1. hexagonal zirconium in P6_3/mmc, no. 194, diffusion of interstitial Ru: RPBE on r2SCAN geometries (remark: the same calculation in r2SCAN missed its lab check) energy of the highest saddle above the substitutional guest 0.98 eV
2. cubic elemental tantalum in Im-3m, no. 229, diffusion of interstitial Si: optB86b-vdW on r2SCAN geometries (remark: the same calculation in r2SCAN missed its lab check) energy of the highest saddle above the substitutional guest 3.37 eV
3. cubic columbium in Im-3m, no. 229, diffusion of interstitial Ru: PBEsol on r2SCAN geometries (remark: the same calculation in r2SCAN missed its lab check) energy of the highest saddle above the substitutional guest 3.84 eV
4. cubic wolfram in Pm-3n, no. 223, diffusion of interstitial Co: DFT-r2SCAN (remark: this method missed its lab check) energy of the highest saddle above the substitutional guest 4.83 eV
5. hexagonal titanium in P6_3/mmc, no. 194, diffusion of interstitial Cu: optB86b-vdW on r2SCAN geometries (remark: the same calculation in r2SCAN missed its lab check) energy of the highest saddle above the substitutional guest 2.06 eV